tungsten substituting for ruthenium at the Σ7 (321)[-111] symmetric tilt grain boundary in CsCl-type RuAl, substituting for Ru 2.7 Å from the boundary plane, one solute atom per 1.00 nm² by DFT-r2SCAN (remark: not checked against measurements) -> segregation energy E_seg (zero: solute substituting in bulk RuAl, negative: bound) -0.33 eV